Computed values

Task: estimate the r²SCAN+rVV10 result for La2 O6 Sr1 Zr1 (R-3).
Answer: formation enthalpy -3.61 eV/atom